Calculated properties

| crystal | space group | case | theory | remark | result |
|---|---|---|---|---|---|
| KGaGeO4 | I-4 | - | DFT (r2SCAN) | - | formation energy -2.0 eV per atom |
| Y4Au4SiGe3 | Cm | biaxial ε_∥ = -1.2%, (010) plane | DFT (PBEsol) | - | volume 20 Å³ per atom |
| C8H6Te2 | P21/c | P = 1.5 GPa | r²SCAN+D3(BJ) | doubtful | mean electron effective mass 1.62 electron masses |
| PdPtSi2 | Pmc21 | - | DFT (PBEsol) | - | elastic Debye temperature 368.4 K |
| K3TeO3F3 | R3 | biaxial ε_∥ = +3%, (0001) plane | DFT (PBEsol) | - | energy relative to the unstrained cell 5.404 meV/atom; mean in-plane stress, positive in tension 1.821 GPa |
| Nb8Te3 | R-3m | - | optPBE-vdW | - | density of states within about 0.4 eV of the Fermi level 1.050 states/eV per atom |
| SrSbAsO6 | P-31c | - | SevenNet-l3i5 (machine-learned potential) | - | formation energy -1.8 eV per atom |
| Ti3V3MoMn | R-3 | - | hybrid DFT (HSE06) | - | formation energy 0.3 eV per atom |